Calculated properties

gaseous Cr(CO)5(NH3)⁺, doublet, cation of: amminepentacarbonylchromium / ωB97X-D3(BJ) / minimum center–ligand bond length r(Cr–C) 1.976 Å / center-to-ligand d_max(Cr–C) 1.982 Å / internuclear separation R(Cr–N) 2.172 Å / smallest C–Cr–C bond angle 85 deg / largest C–Cr–C bond angle 180 deg / smallest C–Cr–N valence angle 89 deg